DFT-r2SCAN run on InP (F-43m) with Ti on 3.12% of the In sites (6.1×10²⁰ cm⁻³), periodic array of neutral dopants, at the undoped r2SCAN+rVV10 lattice, site symmetry -42m, no spin-orbit coupling (remark: not checked against measurements; another form is close in energy, and other methods may prefer it) finished: M_tot per dopant = 1 Bohr magnetons, Ti magnetic moment = 0.80 Bohr magnetons, mag. moment on the atoms bonded to Ti = -0.06 Bohr magnetons